Computed values

| Formula | Symmetry | Case | Functional | Remark | Surface energy per unit area [J m-2] |
|---|---|---|---|---|---|
| titanium tin nitride Ti3SnN2 | P63/mmc | (20-21) slab | r2SCAN meta-GGA | - | 1.41 |
| titanium vanadium phosphide TiVP4 | Cm | (40-1) slab | r2SCAN meta-GGA | - | 1.31 |
| Nb2MoO8 | Cm | (13-1) surface | r2SCAN meta-GGA | perhaps lowered by a distortion | 0.85 |
| Sc15VReRu8Pt7(20-25) surface | R3m | - | DFT (PBEsol) | - | 2.14 |
| BaLa2Co2ThO8(001) surface | P4/mmm | - | r2SCAN meta-GGA | may be polar | 1.62 |
| Be2GaPN4(102) surface | I-4 | - | r2SCAN meta-GGA | may be polar | 2.49 |
| perovskite lanthanum rhodate(210) surface | - | - | r2SCAN meta-GGA | - | 1.67 |
| BaBeH2F2 | Pnma | (001) surface | r2SCAN meta-GGA | - | 0.41 |
| Mg-Zr-Ru compound MgZrRu2 | Fm-3m | (311) slab | r2SCAN meta-GGA | - | 1.97 |
| α-AgSbS2 | C2/c | (110) surface | r²SCAN+rVV10 | - | 0.47 |
| ordered Ga0.5Al1.5O3(110) surface | Pna21 | - | r2SCAN meta-GGA | - | 1.85 |
| indium(I) chloride(100) surface | Pm-3m | - | r²SCAN+rVV10 | - | 0.19 |
| manganese molybdate(112) surface | Cmcm | - | r²SCAN+U | - | 0.45 |
| Sr3SnSeS3 | Pm-3m | (100) surface | r2SCAN meta-GGA | - | 0.35 |
| rubidium chromium selenide Rb6Cr2Se7 | C2 | (010) slab | r²SCAN+rVV10 | may be polar | 0.30 |
| scandium hafnium tin nitride ScHf6Sn2N6 | R-3m | (0001) slab | r2SCAN meta-GGA | - | 0.35 |
| titanium beryllium carbide Ti9Be4C9 | R-3m | (0001) slab | r2SCAN meta-GGA | - | 2.46 |
| copper oxide Cu3O4 | C2/m | (100) slab | r²SCAN+U+rVV10 | - | 0.46 |
| hafnium vanadium silicide Hf2VSi2 | P4/mbm | (101) slab | r2SCAN meta-GGA | - | 2.47 |
| B8 barium monoxide(10-12) surface | - | - | r²SCAN+rVV10 | - | 0.82 |
| Hf3Ge2As4 | Pnma | (120) surface | r²SCAN+rVV10 | - | 1.51 |
| SrLaMgHfO5F(11-1) surface | P21 | - | r2SCAN meta-GGA | - | 1.15 |
| Mg-In compound Mg3In4 | R-3 | (01-12) slab | r²SCAN+rVV10 | - | 0.61 |
| sodium beryllium zinc phosphide Na3Be2ZnP3 | P-62m | (0001) slab | r2SCAN meta-GGA | - | 0.57 |